DFT results

1. •Si≡Si_2O defect in the near-interface region of HfO2/SiO2 on (001)-oriented Si (structural model 2), 0.6 Å above the lower Si(001)/SiO2 interface, in the Si, interface 4: TASK (remark: one site in one model; shallow levels aren't counted) ground-state charge state in the p-type limit (E_F at the Si VBM) 0.00 e, most stable charge state for a Fermi level at the Si conduction-band edge -1 e
2. normal near-interface Si-Si bond with H introduced at the site in model 2 of the SiO2/Si(001) stack, located in Si, interface 1 at a distance of 1.9 Å: HISS (remark: one site in one model; shallow levels aren't counted; the passivant doesn't stay bonded at the defect; the defect moves or rebonds away from this site; includes a wider rearrangement of the stack) ground-state charge state in the p-type limit (E_F at the Si VBM) 1 e, most stable charge state for a Fermi level at the Si conduction-band edge -1 e
3. H interstitial close to the Si(001)/Si4O5N2 interface, 4.3 Å from interface 1 in a-Si4O5N2, bonded to 1 N for q = +1 and to 1 Si for q = -1: r2SCAN meta-GGA (remark: one site in one model; shallow levels aren't counted) ground-state charge state in the p-type limit (E_F at the Si VBM) 1 e, most stable charge state for a Fermi level at the Si conduction-band edge -1 e
4. H interstitial close to the Si(001)/Si3N4 interface, 0.3 Å into Si, measured from interface 2, 1 N bonds (q = +1), 1 Si bonds (q = -1): TASK (remark: one site in one model; shallow levels aren't counted) ground-state charge state in the p-type limit (E_F at the Si VBM) 1 e, most stable charge state for a Fermi level at the Si conduction-band edge -1 e